1. wurtzite gallium nitride (P63mc, hexagonal), defect pair of Fe at the Ga position and interstitial Be, charge +2, spin 5/2, about Cs symmetry, nucleus: Ga with 4 N at 1.93 to 1.95 Å, 3.2 Å from the atom with the most spin: r2SCAN on HSE06 geometries (remark: the isotropic part lacks core polarization; in a test radical the isotropic part was over 25% off the all-electron value) isotropic ⁶⁹Ga hyperfine coupling a 7.77 MHz, axial ⁶⁹Ga hyperfine coupling b (A∥ = a + 2b) 1.36 MHz
2. β-Ga2O3 (C2/m), Ge on Ga's site next to Ti on Ga's site, charge +1, spin 1/2, on the Ga site with 4 O at a mean 1.84 Å and the Ga site with 6 O at a mean 2.00 Å, about C1 symmetry, nucleus: Ga with 4 O at 1.83 to 1.87 Å, 3.43 Å from the atom with the most spin: DD-PBE0 on HSE06 geometries (remark: rough, as it's sensitive to the k-mesh; the isotropic part lacks core polarization) isotropic ⁶⁹Ga hyperfine coupling a 11.4 MHz, axial ⁶⁹Ga hyperfine coupling b (A∥ = a + 2b) 0.66 MHz